Simulation summary

HSE06 hybrid DFT gives the Si vacancy near the interface of a SiO<sub>2</sub> layer on 4H-SiC(1-100) (in 4H-SiC, 2.8 Å from interface 1, site coordinated by 4 C) (remark: one site in one model; the defect moves or rebonds away from this site; this method missed its lab check) an effective correlation energy U (charge +1) of 0.91 eV, an effective correlation energy U (charge 0) of -0.14 eV and an effective correlation energy U (charge -1) of 0.35 eV.

r2SCAN meta-GGA gives an interstitial H atom near the interface of a SiO<sub>2</sub> layer on Si(001) (0.5 Å into the Si from interface 1, bonded to 1 O at charge +1, bonded to 1 Si at charge -1) (remark: one site in one model; its depth differs with its charge; the same calculation in HSE06 missed its lab check) an effective correlation energy U (charge 0) of 0.31 eV.

TASK predicts that interstitial-type O defect near the boundary of non-crystalline Al<sub>2</sub>O<sub>3</sub> on non-crystalline In<sub>3</sub>GaZn<sub>2</sub>O<sub>8</sub> (site 3.4 Å deep on the a-In<sub>3</sub>GaZn<sub>2</sub>O<sub>8</sub> side of interface 2, coordination 1 In + 1 O + 1 Zn for q = 0, 1 In + 2 Zn for q = -2) (remark: one site in one model; the defect moves or rebonds away from this site; not converged with the cell's size; its depth differs with its charge; the same calculation in HSE06 missed its lab check) has an effective correlation energy U (charge -1) of -0.92 eV.

TASK predicts that an O vacancy near the interface of orthorhombic HfO2(100) on amorphous Al2O3 (2.1 Å into the orthorhombic HfO2 from interface 2, at a site bonded to 3 Hf) (remark: one site in one model; the same calculation in HSE06 missed its lab check) has an effective correlation energy U (charge +1) of 0.51 eV, an effective correlation energy U (charge 0) of 1.39 eV and an effective correlation energy U (charge -1) of -0.20 eV.

TASK gives interstitial H near SiO<sub>2</sub> on polar Al<sub>0.25</sub>Ga<sub>0.75</sub>N faces (a-SiO<sub>2</sub>, 1.5 Å from interface 1 on metal-polar Al<sub>0.25</sub>Ga<sub>0.75</sub>N(0001), 1 N neighbours for q = +1, 1 Al neighbours for q = -1) (remark: one site in one model; the H stays a proton, with its electrons on the stack's own atoms; its depth differs with its charge; the same calculation in HSE06 missed its lab check) an effective correlation energy U (charge 0) of -2.19 eV.

HISS gives an N vacancy near the interface of Si3N4 on GaN(1-100) (3.4 Å into the GaN from interface 2, at a site bonded to 4 Ga) (remark: one site in one model; the same calculation in HSE06 missed its lab check) an effective correlation energy U (charge 0) of 0.10 eV.

HISS predicts that Al substituting for Zr near the a-ZrO<sub>2</sub>/a-Al<sub>2</sub>O<sub>3</sub> interface (6-coordinated site (all O) in amorphous ZrO<sub>2</sub>, 4.7 Å away from interface 1) (remark: one site in one model; involves a charge at which the stack's own anions bond to each other; not converged with the cell's size; the same calculation in HSE06 missed its lab check) has an effective correlation energy U (charge 0) of -0.69 eV.

HSE06 hybrid DFT gives O vacancy in the vicinity of the a-SiO<sub>2</sub>/a-La<sub>2</sub>O<sub>3</sub> interface (2-coordinated site (all Si) in amorphous SiO<sub>2</sub>, 3.3 Å away from interface 1) (remark: one site in one model; this method missed its lab check) an effective correlation energy U (charge +1) of -0.86 eV and an effective correlation energy U (charge 0) of 3.99 eV.

r2SCAN meta-GGA predicts that O-site N in amorphous Ga-Zn mixed oxide ([Ga]:[Zn] = 1:1) (O site, d(O–Ga) = 1.85, 1.89 Å and d(O–Zn) = 2.12, 2.25 Å in the pristine structure) (remark: a learned potential made the glass; not checked against measurements, and a related check on crystals missed; a single hole may be bound too weakly; one site in one model; the holes would rather be in the valence band) has an effective correlation energy U of 0.94 eV.

HSE06 hybrid DFT predicts that interstitial O near the HfO<sub>2</sub>/GaN(0001) interface (3.3 Å into the GaN from interface 1, the Ga face, (0001), of GaN against HfO2, bonded to 4 Ga at charge +2, bonded to 2 Ga + 1 N at charge 0) (remark: one site in one model; includes a wider rearrangement of the stack; the defect moves or rebonds away from this site; this method missed its lab check) has an effective correlation energy U (charge +1) of 0.06 eV.

HISS predicts that Ga_As point defect near the interface of a coherent In<sub>0.5</sub>Ga<sub>0.5</sub>As epilayer on InP(001) (distance into In<sub>0.5</sub>Ga<sub>0.5</sub>As from interface 1: 6.7 Å, first coordination shell of 2 Ga and 2 In) (remark: one site in one model; the same calculation in HSE06 missed its lab check) has an effective correlation energy U (charge -1) of 0.37 eV.

HISS gives an Al vacancy near the pseudomorphic Al<sub>0.5</sub>Ga<sub>0.5</sub>N/GaN(0001) interface (6.0 Å into Al<sub>0.5</sub>Ga<sub>0.5</sub>N from interface 2, the N-polarity (000-1) surface of GaN adjoining Al<sub>0.5</sub>Ga<sub>0.5</sub>N, 4 N first neighbours) (remark: one site in one model; the defect moves or rebonds away from this site; not converged with the cell's size; the same calculation in HSE06 missed its lab check) an effective correlation energy U (charge +3) of 0.94 eV.

HSE06 hybrid DFT gives nitrogen vacancy (V_N) in the vicinity of the Al<sub>2</sub>SiO<sub>5</sub>/GaN(0001) interface (d = 0.8 Å from interface 2 into GaN, (000-1) N-face of GaN abutting Al<sub>2</sub>SiO<sub>5</sub>, NN: 3 Ga + 1 Si) (remark: one site in one model; includes a wider rearrangement of the stack; this method missed its lab check) an effective correlation energy U (charge +2) of -0.10 eV, an effective correlation energy U (charge +1) of 2.78 eV, an effective correlation energy U (charge 0) of -0.15 eV and an effective correlation energy U (charge -1) of 0.88 eV.

TASK gives oxygen vacancy (V_O) in the vicinity of the SiO<sub>2</sub>/GaN(1-100) interface (layer: amorphous SiO<sub>2</sub>, distance from interface 1: 0.7 Å, bonded atoms: 1 Ga + 1 Si) (remark: one site in one model; the same calculation in HSE06 missed its lab check) an effective correlation energy U (charge +1) of 0.95 eV.

TASK predicts that interstitial-type H defect near the interface of an orthorhombic Hf<sub>0.5</sub>Zr<sub>0.5</sub>O<sub>2</sub>(100) layer on non-crystalline Al<sub>2</sub>O<sub>3</sub> (0.1 Å inside a-Al<sub>2</sub>O<sub>3</sub> from interface 1, coordinated by 1 O (q = +1) or 2 Al (q = -1)) (remark: one site in one model; the H stays a proton, with its electrons on the stack's own atoms; its depth differs with its charge; the same calculation in HSE06 missed its lab check) has an effective correlation energy U (charge 0) of -2.82 eV.

HISS gives an interstitial O atom near the interface of a HfO<sub>2</sub> layer on Si(001) (0.7 Å into the Si from interface 1, the upper (001) face of Si against HfO2, bonded to 2 Si at charge 0, bonded to 1 Hf + 2 Si at charge -2) (remark: one site in one model; not converged with the cell's size; the same calculation in HSE06 missed its lab check) an effective correlation energy U (charge -1) of -2.21 eV.